Calculated properties

- amorphous InGaZnO4 of low density (5.53 g/cm³), O atom (bonded to 3 Ga at 1.88 to 1.93 Å), defect-free, quenched sample 7: HSE06 on r²SCAN geometries (remark: such values missed their lab check; a learned potential made the glass) ¹⁷O NMR quadrupolar coupling parameter C_Q 5.34 MHz